* Sc2MgTl (Fm-3m), on the lattice of Li2MgTl: SCAN calculated band-gap energy 0.00 eV